When a pair made of interstitial copper and substitutional nitrogen on the oxygen site in alpha-Al2O3 (charge +3, spin 3/2, about C1 symmetry, nucleus: N with 1 Cu at 1.93 Å and 4 Al at 1.96 to 2.27 Å, part of the defect and with the most spin) is calculated with r2SCAN on HSE06 geometries (remark: the sign means little, as η is near 1), the ¹⁴N nuclear quadrupole coupling constant is -4.15 MHz.
We ran r2SCAN on HSE06 geometries on Ga on Al's site next to O on N's site in wurtzite AlN (P63mc) (charge 0, spin 1/2, about Cs symmetry, nucleus: N with 3 Al at 1.87 to 1.89 Å and 1 Ga at 1.96 Å, 1.96 Å from the atom with the most spin, mean of 2 alike) (remark: this charge is never the stable one) and found that its ¹⁴N nuclear quadrupole coupling constant is 1.10 MHz and its atomic spin population (Voronoi partitioning) is 0.056 electrons.
We ran r2SCAN on HSE06 geometries on Rh on Si's site in β-Si3N4 (P63/m) (charge -2, spin 3/2, about Cs symmetry, nucleus: N with 2 Si at 1.65 Å and 1 Rh at 2.07 Å, 2.07 Å from the atom with the most spin) and found that its ¹⁴N nuclear quadrupole coupling constant is -1.68 MHz and its atomic spin population (Voronoi partitioning) is 0.148 electrons.
We ran r2SCAN on HSE06 geometries on a pair made of substitutional fluorine on the nitrogen site and substitutional boron on the gallium site in hexagonal GaN (charge +1, spin 1/2, about C1 symmetry, nucleus: N with 4 Ga at 1.93 to 1.95 Å, 1.95 Å from the atom with the most spin) (remark: this charge is never the stable one) and found that its ¹⁴N nuclear quadrupole coupling constant is 0.10 MHz and its atomic spin population (Voronoi partitioning) is 0.072 electrons.
When a pair made of a boron monovacancy and substitutional sulfur on the nitrogen site in c-BN (charge +1, spin 1/2, about Cs symmetry, nucleus: N with 3 B at 1.53 to 1.55 Å, with the most spin, mean of 2 alike) is calculated with r2SCAN on HSE06 geometries (remark: may be spin-contaminated), the ¹⁴N nuclear quadrupole coupling constant is 2.46 MHz and the atomic spin population (Voronoi partitioning) is 0.559 electrons.